First-principles data

Formula	System	Functional	Remark	Result
amorphous Al2O3 with 7.2 OH per nm²	(cyclopentadienyl)indium adsorbed on a full inhibitor layer of (dimethylamino)trimethylsilane (bound by SiMe3(NMe2) + H* → SiC3H9* + C2H7N; 2.7 per nm²), less one molecule per cell,, 1.11 nm² cell	transition-state theory on rev-vdW-DF2//r²SCAN+rVV10	not checked against measurements; one patch of a glass that a learned potential made; the slab has a lower form; with estimated vibrations	Arrhenius activation energy of molecular desorption (250 °C) 0.65 eV; log10 of the rate constant of molecular desorption in s⁻¹ (150 °C) 8.3; log10 of the rate constant of molecular desorption in s⁻¹ (250 °C) 9.8; log10 of the rate constant of molecular desorption in s⁻¹ (350 °C) 10.8
amorphous HfO$_{2}$ with 6.7 × 10¹⁴ F atoms/cm²	MoOCl4 adsorbed, 1.19 nm² supercell	transition-state theory on HSE06-D3(BJ)//r²SCAN+rVV10	not checked against measurements; one patch of a glass that a learned potential made; the slab has a lower form	Arrhenius activation energy of molecular desorption (250 °C) 1.67 eV; log10 of the rate constant of molecular desorption in s⁻¹ (150 °C) -2.3; log10 of the rate constant of molecular desorption in s⁻¹ (250 °C) 1.6; log10 of the rate constant of molecular desorption in s⁻¹ (350 °C) 4.1; log10 of the rate constant of molecular desorption in s⁻¹ (450 °C) 6.0
clean (110) surface of tungsten	tris(methylcyclopentadienyl)yttrium adsorbed, 1.13 nm² supercell	transition-state theory on r²SCAN+rVV10	crowded by its periodic images; the adsorbed molecule has a nearly broken bond	Arrhenius activation energy of molecular desorption (250 °C) 4.01 eV; log10 of the prefactor of molecular desorption in s⁻¹ (250 °C) 20.1; log10 of the rate constant of molecular desorption in s⁻¹ (150 °C) -27.7; log10 of the rate constant of molecular desorption in s⁻¹ (250 °C) -18.5; log10 of the rate constant of molecular desorption in s⁻¹ (350 °C) -12.3; log10 of the rate constant of molecular desorption in s⁻¹ (450 °C) -7.9
La$_{2}$O$_{3}$(0001) (hexagonal, hydroxylated, 10.0 OH/nm²)	HfCl4 adsorbed on a full inhibitor layer of aniline (bound by aniline + OH* → C6H6N* + H2O; 3.3 per nm²), 1.20 nm² supercell	transition-state theory on r²SCAN+rVV10	not checked against measurements; the slab has a lower form; the surface has many forms, and lower ones may exist; with estimated vibrations	Arrhenius activation energy of molecular desorption (250 °C) 0.71 eV; log10 of the prefactor of molecular desorption in s⁻¹ (250 °C) 19.2; log10 of the rate constant of molecular desorption in s⁻¹ (150 °C) 10.8; log10 of the rate constant of molecular desorption in s⁻¹ (250 °C) 12.4
bare Ru(0001)	bis(ethylcyclopentadienyl)ruthenium adsorbed on a full inhibitor layer of FC6H4NH2 (bound by FC6H4NH2 → C6H5NF* + ½ H2; 2.5 per nm²), less one molecule per cell,, 1.57 nm² cell	transition-state theory on r²SCAN+rVV10	not checked against measurements; with estimated vibrations	Arrhenius activation energy of molecular desorption (250 °C) 0.98 eV; log10 of the prefactor of molecular desorption in s⁻¹ (250 °C) 18.2; log10 of the rate constant of molecular desorption in s⁻¹ (150 °C) 6.6; log10 of the rate constant of molecular desorption in s⁻¹ (250 °C) 8.8; log10 of the rate constant of molecular desorption in s⁻¹ (350 °C) 10.3
clean (110) surface of molybdenum	MoCl5 adsorbed on a full inhibitor layer of FC6H4NH2 (bound by FC6H4NH2 → C6H5NF* + ½ H2; 2.6 per nm²), 1.54 nm² supercell	transition-state theory on optB88-vdW//r²SCAN+rVV10	not checked against measurements; the adsorbed precursor is ionized, so this holds only at about one per cell; with estimated vibrations	Arrhenius activation energy of molecular desorption (400 °C) 1.61 eV; log10 of the rate constant of molecular desorption in s⁻¹ (250 °C) 1.3; log10 of the rate constant of molecular desorption in s⁻¹ (400 °C) 4.8; log10 of the rate constant of molecular desorption in s⁻¹ (550 °C) 7.0
amorphous MoO3 with 4.1 OH per nm² (a model of molybdenum's native oxide), carrying the product of O-H* + Ru(tmm)(CO)3 → O-Ru(CO)3(tmm·H)*	H2 adsorbed, 1.46 nm² supercell	transition-state theory on r²SCAN+rVV10	not checked against measurements; one patch of a glass that a learned potential made	Arrhenius activation energy of molecular desorption (250 °C) 0.15 eV; log10 of the prefactor of molecular desorption in s⁻¹ (250 °C) 12.5; log10 of the rate constant of molecular desorption in s⁻¹ (150 °C) 10.7; log10 of the rate constant of molecular desorption in s⁻¹ (250 °C) 11.0; log10 of the rate constant of molecular desorption in s⁻¹ (350 °C) 11.3; log10 of the rate constant of molecular desorption in s⁻¹ (450 °C) 11.4
4H-SiC(0001), with one OH on each top Si atom	tetrakis(ethylmethylamido)hafnium adsorbed, 1.80 nm² cell	transition-state theory on ωB97M-V//r²SCAN+rVV10	not checked against measurements; on the hexagonally stacked one of this polytype's two terraces	Arrhenius activation energy of molecular desorption (250 °C) 0.79 eV; log10 of the rate constant of molecular desorption in s⁻¹ (150 °C) 10.3; log10 of the rate constant of molecular desorption in s⁻¹ (250 °C) 12.1
amorphous Si3N4 with 4.3 NH2 and 4.3 NH per nm²	(cyclopentadienyl)tris(dimethylamido)hafnium adsorbed, 1.16 nm² cell	transition-state theory on rev-vdW-DF2//r²SCAN+rVV10	not checked against measurements; a lower, reacted state exists; one patch of a glass that a learned potential made; the slab has a lower form	Arrhenius activation energy of molecular desorption (250 °C) 0.84 eV; log10 of the rate constant of molecular desorption in s⁻¹ (150 °C) 9.1; log10 of the rate constant of molecular desorption in s⁻¹ (250 °C) 11.1; log10 of the rate constant of molecular desorption in s⁻¹ (350 °C) 12.3
clean (111) surface of copper	RuO4 adsorbed on a full inhibitor layer of thiophene (bound by thiophene → C4H3S* + ½ H2; 4.7 per nm²), 1.48 nm² supercell	transition-state theory on rev-vdW-DF2//r²SCAN+rVV10	not checked against measurements; it binds more strongly between the inhibitors; the adsorbed precursor is ionized, so this holds only at about one per cell; with estimated vibrations	Arrhenius activation energy of molecular desorption (250 °C) 0.72 eV; log10 of the rate constant of molecular desorption in s⁻¹ (150 °C) 6.8; log10 of the rate constant of molecular desorption in s⁻¹ (250 °C) 8.4; log10 of the rate constant of molecular desorption in s⁻¹ (350 °C) 9.5
Ru(0001) surface covered by disordered RuO$_{2}$ with 3.8 OH/nm² (Ru native-oxide model)	tetrakis(dimethylamido)hafnium adsorbed on a full inhibitor layer of pyridine (bound by pyridine → pyridine*; 1.9 per nm²), 1.57 nm² supercell	transition-state theory on r²SCAN+rVV10	not checked against measurements; one patch of a glass that a learned potential made; the reference layer relaxed to a lower form; with estimated vibrations	Arrhenius activation energy of molecular desorption (250 °C) 1.51 eV; log10 of the prefactor of molecular desorption in s⁻¹ (250 °C) 22.2; log10 of the rate constant of molecular desorption in s⁻¹ (150 °C) 4.2; log10 of the rate constant of molecular desorption in s⁻¹ (250 °C) 7.6; log10 of the rate constant of molecular desorption in s⁻¹ (350 °C) 10.0
a-SiO$_{2}$ (4.1 OH/nm²)	Si(NCO)4 adsorbed on a full inhibitor layer of (dimethylamino)trimethylsilane (bound by SiMe3(NMe2) + H* → SiC3H9* + C2H7N; 2.8 per nm²), 1.45 nm² supercell	transition-state theory on ωB97M-V//r²SCAN+rVV10	not checked against measurements; one patch of a glass that a learned potential made; the slab has a lower form; with estimated vibrations	Arrhenius activation energy of molecular desorption (250 °C) 0.76 eV; log10 of the rate constant of molecular desorption in s⁻¹ (150 °C) 8.7; log10 of the rate constant of molecular desorption in s⁻¹ (250 °C) 10.5; log10 of the rate constant of molecular desorption in s⁻¹ (350 °C) 11.6
NiAl (110), bare	tricarbonyl(2,3-dimethylbutadiene)ruthenium adsorbed, 0.92 nm² supercell	transition-state theory on rev-vdW-DF2//r²SCAN+rVV10	not checked against measurements; the adsorbed molecule has a nearly broken bond	Arrhenius activation energy of molecular desorption (250 °C) 1.16 eV; log10 of the rate constant of molecular desorption in s⁻¹ (150 °C) 6.1; log10 of the rate constant of molecular desorption in s⁻¹ (250 °C) 8.8; log10 of the rate constant of molecular desorption in s⁻¹ (350 °C) 10.5; log10 of the rate constant of molecular desorption in s⁻¹ (450 °C) 11.8
TiN(111) with a full O overlayer on the next-layer N sites, a third of it H-terminated, carrying O-MoOF$_{3}$* from MoOF$_{4}$ + O-H* → O-MoOF$_{3}$* + HF	H2 adsorbed, 0.93 nm² supercell	transition-state theory on optB88-vdW//r²SCAN+rVV10	not checked against measurements	Arrhenius activation energy of molecular desorption (250 °C) 0.04 eV; log10 of the rate constant of molecular desorption in s⁻¹ (150 °C) 11.6; log10 of the rate constant of molecular desorption in s⁻¹ (250 °C) 11.7; log10 of the rate constant of molecular desorption in s⁻¹ (350 °C) 11.7; log10 of the rate constant of molecular desorption in s⁻¹ (450 °C) 11.8
amorphous TiO$_{2}$ at an OH density of 4.1 per nm² on which Ru(dmpd)2 has reacted with a surface O-H* to give O-Ru(dmpd)* and Hdmpd	H2 adsorbed, 1.46 nm² supercell	transition-state theory on HSE06-D3(BJ)//r²SCAN+rVV10	not checked against measurements; one patch of a glass that a learned potential made; the precursor's own reaction is doubtful	Arrhenius activation energy of molecular desorption (250 °C) 0.43 eV; log10 of the rate constant of molecular desorption in s⁻¹ (150 °C) 10.2; log10 of the rate constant of molecular desorption in s⁻¹ (250 °C) 11.1; log10 of the rate constant of molecular desorption in s⁻¹ (350 °C) 11.8; log10 of the rate constant of molecular desorption in s⁻¹ (450 °C) 12.3
bare Rh(111)	tetrakis(dimethylamido)hafnium adsorbed on a full inhibitor layer of (dimethylamino)trimethylsilane (bound by SiMe3(NMe2) → SiC5H14N* + ½ H2; 2.0 per nm²), 0.99 nm² cell	transition-state theory on r²SCAN+rVV10	not checked against measurements; r2SCAN+rVV10's magnetism here may be an artefact; with estimated vibrations	Arrhenius activation energy of molecular desorption (250 °C) 0.91 eV; log10 of the prefactor of molecular desorption in s⁻¹ (250 °C) 19.1; log10 of the rate constant of molecular desorption in s⁻¹ (150 °C) 8.2; log10 of the rate constant of molecular desorption in s⁻¹ (250 °C) 10.3; log10 of the rate constant of molecular desorption in s⁻¹ (350 °C) 11.7
amorphous WO3 with 4.1 OH per nm² (a model of tungsten's native oxide), carrying the product of O-H* + Ru(dmbd)(CO)3 → O-Ru(CO)3(dmbd·H)*	H2 adsorbed, 1.46 nm² cell	transition-state theory on rev-vdW-DF2//r²SCAN+rVV10	not checked against measurements; one patch of a glass that a learned potential made	Arrhenius activation energy of molecular desorption (250 °C) 0.03 eV; log10 of the rate constant of molecular desorption in s⁻¹ (150 °C) 12.8; log10 of the rate constant of molecular desorption in s⁻¹ (250 °C) 12.9; log10 of the rate constant of molecular desorption in s⁻¹ (350 °C) 12.9; log10 of the rate constant of molecular desorption in s⁻¹ (450 °C) 12.9
amorphous Ta$_{2}$O$_{5}$ at 4.7 OH·nm⁻² bearing the O-Mo(PhEt)(PhEt·H)* species left when Mo(PhEt)2 reacts with O-H* and the H goes onto one ethylbenzene ring	H2 adsorbed, 1.27 nm² supercell	transition-state theory on r²SCAN+rVV10	not checked against measurements; includes a rearrangement of the surface; one patch of a glass that a learned potential made; the precursor's own reaction is doubtful; the slab has a lower form	Arrhenius activation energy of molecular desorption (250 °C) 0.10 eV; log10 of the prefactor of molecular desorption in s⁻¹ (250 °C) 13.0; log10 of the rate constant of molecular desorption in s⁻¹ (150 °C) 11.8; log10 of the rate constant of molecular desorption in s⁻¹ (250 °C) 12.0; log10 of the rate constant of molecular desorption in s⁻¹ (350 °C) 12.2; log10 of the rate constant of molecular desorption in s⁻¹ (450 °C) 12.2
bare Ge(100), with buckled dimers (p(2×2))	(tert-butyl)phosphine adsorbed, 1.28 nm² cell	transition-state theory on rev-vdW-DF2//r²SCAN+rVV10	this method missed its lab check on desorption	Arrhenius activation energy of molecular desorption (250 °C) 1.14 eV; log10 of the rate constant of molecular desorption in s⁻¹ (150 °C) 3.5; log10 of the rate constant of molecular desorption in s⁻¹ (250 °C) 6.2; log10 of the rate constant of molecular desorption in s⁻¹ (350 °C) 7.9; log10 of the rate constant of molecular desorption in s⁻¹ (450 °C) 9.1
Cu$_{2}$O(100) with bridging OH at an areal density of 5.6/nm², standing in for copper's native oxide	bis(ethylcyclopentadienyl)ruthenium adsorbed on a full inhibitor layer of 3-hexyne (bound by hexyne + H* → C6H11*; 2.8 per nm²), less one molecule per cell,, 1.43 nm² supercell	transition-state theory on optB88-vdW//r²SCAN+rVV10	not checked against measurements; with estimated vibrations	Arrhenius activation energy of molecular desorption (250 °C) 1.20 eV; log10 of the rate constant of molecular desorption in s⁻¹ (150 °C) 3.9; log10 of the rate constant of molecular desorption in s⁻¹ (250 °C) 6.6; log10 of the rate constant of molecular desorption in s⁻¹ (350 °C) 8.5
a-InGaZnO$_{4}$ (6.9 OH/nm²)	tricarbonyl(2,3-dimethylbutadiene)ruthenium adsorbed, 1.16 nm² supercell	transition-state theory on optB88-vdW//r²SCAN+rVV10	not checked against measurements; one patch of a glass that a learned potential made; the slab has a lower form	Arrhenius activation energy of molecular desorption (250 °C) 0.91 eV; log10 of the rate constant of molecular desorption in s⁻¹ (150 °C) 7.2; log10 of the rate constant of molecular desorption in s⁻¹ (250 °C) 9.3; log10 of the rate constant of molecular desorption in s⁻¹ (350 °C) 10.7; log10 of the rate constant of molecular desorption in s⁻¹ (450 °C) 11.7
clean c-TaN(100), distorted	butanethiol adsorbed, 1.54 nm² supercell	transition-state theory on rev-vdW-DF2//r²SCAN+rVV10	not checked against measurements; a structure isn't fully relaxed; its electronic state is in doubt; the ideal slab's distortion is peculiar to this cell	Arrhenius activation energy of molecular desorption (250 °C) 1.13 eV; log10 of the rate constant of molecular desorption in s⁻¹ (150 °C) 4.4; log10 of the rate constant of molecular desorption in s⁻¹ (250 °C) 7.0; log10 of the rate constant of molecular desorption in s⁻¹ (350 °C) 8.7; log10 of the rate constant of molecular desorption in s⁻¹ (450 °C) 9.9
hydroxylated monoclinic ZrO2(-111), with 4.5 bridging OH per nm², carrying the product of O-H* + Mo(NtBu)2(NMe2)2 → O-Mo(NtBu)2(NMe2)* + HNMe2	H2 adsorbed, 1.33 nm² supercell	transition-state theory on HSE06-D3(BJ)//r²SCAN+rVV10	not checked against measurements	Arrhenius activation energy of molecular desorption (250 °C) 0.03 eV; log10 of the rate constant of molecular desorption in s⁻¹ (150 °C) 12.6; log10 of the rate constant of molecular desorption in s⁻¹ (250 °C) 12.7; log10 of the rate constant of molecular desorption in s⁻¹ (350 °C) 12.7; log10 of the rate constant of molecular desorption in s⁻¹ (450 °C) 12.7
Si(100)(2×1) saturated with one NH$_{2}$/H pair per dimer (all NH$_{2}$ on one side of the row)	HfCl4 adsorbed on a full inhibitor layer of butanethiol (bound by BuSH + NH2* → C4H9S* + NH3; 3.4 per nm²), less one molecule per cell,, 1.18 nm² supercell	transition-state theory on optB88-vdW//r²SCAN+rVV10	not checked against measurements; with estimated vibrations	Arrhenius activation energy of molecular desorption (250 °C) 1.49 eV; log10 of the rate constant of molecular desorption in s⁻¹ (150 °C) 0.4; log10 of the rate constant of molecular desorption in s⁻¹ (250 °C) 3.8; log10 of the rate constant of molecular desorption in s⁻¹ (350 °C) 6.1
AlN(0001), with NH2 on three in four of the top Al atoms and NH3 on the rest, carrying the product of RuCpEt(CO)2 → Ru(C5H5)Et(CO)* + CO	H2 adsorbed, 1.00 nm² supercell	transition-state theory on rev-vdW-DF2//r²SCAN+rVV10	not checked against measurements; the polar slab has an unscreened field; the precursor's own reaction is doubtful	Arrhenius activation energy of molecular desorption (250 °C) 0.01 eV; log10 of the rate constant of molecular desorption in s⁻¹ (150 °C) 12.2; log10 of the rate constant of molecular desorption in s⁻¹ (250 °C) 12.2; log10 of the rate constant of molecular desorption in s⁻¹ (350 °C) 12.2; log10 of the rate constant of molecular desorption in s⁻¹ (450 °C) 12.2